Simulation summary

Calculations on a Zn atom (bonded to 4 O; 2.42 Å from the defect) at interstitial H (charge -1; as a hydroxyl; nearest metals Zn at 2.4 Å, Zn at 2.5 Å, In at 2.5 Å, Zn at 2.5 Å and In at 2.9 Å) in amorphous InGaZnO_x (In/Ga/Zn molar ratio 5/1/6) with LAK on r2SCAN geometries (remark: such values missed their lab check; a learned potential made the glass; metals trap two of the electrons, and in HSE06 such forms are almost never as stable as charge +1; includes a lasting rearrangement of the glass) yield a zinc-67 quadrupolar coupling C_Q of -23.5 MHz.
With binary-encounter-Bethe (BEB) theory on Hartree-Fock orbitals with an ωB97M-V threshold, we obtain for gaseous LaH3 (name: lanthanum trihydride) (remark: not checked against measurements; Hartree-Fock's electronic state may differ from DFT's) a maximum total electron-impact ionization cross section of 8.28 Å² and an electron energy at the ionization cross section maximum of 52 eV.
With r2SCAN molecular dynamics, we obtain for a recoiling O atom in SiO2 (α-quartz structure, bonded to 2 Si, 180-atom cell at 0 K, kicked about 3° off [11-20], 22° from pointing at a bonded neighbour, on a line that passes 0.3 Å from the O atom 4.9 Å ahead, one trajectory after a recoil of 39.1 eV) a primary knock-on atom (PKA) kinetic energy E_k at a simulation time of 314.23 fs of 0.10 eV and a primary knock-on atom (PKA) kinetic energy E_k at a simulation time of 468.65 fs of 0.16 eV.
Calculations on Sn-for-Bi substitution in a freestanding monolayer of BiOCl with rev-vdW-DF2 (remark: one charge is never the lowest in HSE06 (negative U); such values missed their lab check) yield a transition level ε(+1/0) measured from the VBM of 1.61 eV, a transition level ε(+1/0) measured down from the CBM of 1.14 eV, a (+1/0) charge transition level relative to the vacuum level of -6.05 eV, a transition level ε(0/-1) measured from the VBM of 1.22 eV, a transition level ε(0/-1) measured down from the CBM of 1.53 eV and a (0/-1) charge transition level relative to the vacuum level of -6.44 eV.
With PBE0-D3(BJ) on r2SCAN+rVV10 geometries, we obtain for the reaction Si-O + HCl → Si-Cl + H-O of one molecule with one Si-O bond in methyl-terminated OSG (SiCOH) with Me/Si ≈ 0.33 (Si30C10O55H30 cell) (single site chosen for low product energy, bond length: 1.63 Å, attacked Si coordination: 3 O + 1 C, leaving O coordination: 2 Si, bond angle at that O: 151°) (remark: barely checked against measurements; the glass is a bond-switching model; probably about 0.2 eV too low, to judge by coupled cluster on molecules) an E(TS) − E(free molecule) − E(empty glass) of 1.11 eV and an E_TS − E(lowest state of the molecule beside the bond) of 1.17 eV.
With RPBE on r2SCAN geometries, we obtain for slip by 1/2[1-10] on (111) in HfN (Fm-3m) (remark: not checked against measurements) an unstable stacking energy, atoms relaxed only perpendicular to the fault plane of 1731 mJ/m².
Calculations on ScCp2Cl dechlorination (ScCp2Cl* + Al(CH3)3* → ScCp2* + Al(CH3)3Cl*) over Al/Sc-terminated Al3Sc(111) with harmonic transition-state theory on rev-vdW-DF2 (remark: this method missed its lab check on barriers; a lower path, on which other bonds change too, may exist; only an estimate, as no saddle converged) yield a log10(k_f/s⁻¹) at 200 °C, per site at unit coverages of 6.2, a log10(k_f/s⁻¹) at 300 °C, per site at unit coverages of 7.4 and a log10(k_f/s⁻¹) at 400 °C, per site at unit coverages of 8.2.
With B2GP-PLYP-D3(BJ)//ωB97X-D3(BJ), we obtain for the gas-phase dissociation Zn(OH)(dmap) → Zn(dmap) + OH (dmap: 1-dimethylamino-2-propoxo) (remark: not checked against measurements) a D_0 of 4.33 eV.
Calculations on a near-interface O vacancy with 2 N substituted for 2 O beside it, for amorphous Al2O3 on amorphous InGaZnO4 (within non-crystalline InGaZnO4, 1.5 Å from interface no. 1) with TASK (remark: one site in one model; shallow levels aren't counted) yield a stable charge state at the VBM of amorphous InGaZnO4 of 3 e and a stable defect charge for the Fermi level at the bottom of the conduction band of amorphous InGaZnO4 of 0.00 e.
Calculations on an In atom (bonded to 5 O; 3.32 Å from the defect) at interstitial H (charge -1; as H on metal; nearest metals In at 1.9 Å, In at 1.9 Å, In at 2.4 Å, Zn at 2.7 Å and In at 3.0 Å) in amorphous InGaZnO_x (In/Ga/Zn molar ratio 10/1/1) with r²SCAN (remark: such values missed their lab check, which had only other elements; a learned potential made the glass; usually not the lowest form at this charge) yield a ¹¹⁵In NMR quadrupolar coupling parameter C_Q of 195 MHz and a η_Q of 0.58.
With PBEsol + Boltzmann transport with a constant mean free path, we obtain for Heusler MgNi2In (Fm-3m) (r2SCAN-relaxed structure) (remark: the same calculation in r2SCAN missed its lab check; the mean Hall coefficient's sign depends on the scattering that is assumed) a weak-field ordinary Hall coefficient at 295 K of 0.075 ×10⁻¹⁰ m³/C.
Calculations on 2-atom bismuth cluster on the (110) surface of molybdenum (most favorable lying-down configuration) with r2SCAN+rVV10 yield a shortest Bi-Bi bond length in the cluster of 3.42 Å, a shortest distance to a surface Mo atom of 2.78 Å, a Σq_Bader over the cluster atoms of -0.43 e, a cluster net spin magnetic moment from Hirshfeld analysis of 0.0 μ_B and an adhesion energy relative to the free cluster frozen in its supported geometry (positive = bound) of 7.47 eV.
With transition-state theory on optB88-vdW//r2SCAN+rVV10, we obtain for the reaction [C7H5O]* + HfCp(NMe2)3 → NMe2* + [C7H5O]Hf(C5H5)(NMe2)2* (HfCp(NMe2)3 = (cyclopentadienyl)tris(dimethylamido)hafnium) at a full inhibitor layer of benzaldehyde (bound by benzaldehyde → C7H5O* + ½ H2; 2.5 per nm²), less one molecule per cell, on bare Ru(0001) (1.57 nm² cell, gas at 10 Pa) (remark: not checked against measurements; an unconfirmed saddle; the product can fall back, so it assumes a further step that takes 1 s; with estimated vibrations) a log10 of the net rate per site in s⁻¹ at 150 °C, ignoring competing reactions of -8.3, a log10 of the net rate per site in s⁻¹ at 250 °C, ignoring competing reactions of -8.0 and a log10 of the net rate per site in s⁻¹ at 350 °C, ignoring competing reactions of -8.5.
With BEEF-vdW on rev-vdW-DF2 geometries, we obtain for an ordered monolayer of the thiol C6H6S (R-SH → RS* + ½ H2, R = phenyl) on bare Ta(110) (5.21 molecules per nm², 2 per cell) (remark: this kind of calculation missed its lab check; such changes were mostly too negative) a work function change upon coating of -2.12 eV.
With r2SCAN on r2SCAN+rVV10 geometries, we obtain for the reaction Si-O + HBr → Si-Br + H-O of one molecule with one Si-O bond in non-crystalline Si2N2O (attack at Si bearing 3 O and 1 N, leaving O 2-fold coordinated by Si with a 120° bond angle, one 1.63 Å bond chosen for low TS and product energies) (remark: barely checked against measurements; a learned potential made the glass; probably about 0.2 eV too low, to judge by coupled cluster on molecules; the attacked bond doesn't fully break) an E(TS) − E(free molecule) − E(empty glass) of 0.91 eV and an E_TS − E(lowest state of the molecule beside the bond) of 0.23 eV.
With CCSD(T)//ωB97X-D3(BJ), we obtain for the reaction IrF3Cl(g) + e⁻ → IrF2Cl⁻(g) + F(g) (remark: not checked against measurements; a ground state's spin is unsure) a thermodynamic threshold energy at 0 K of 0.25 eV.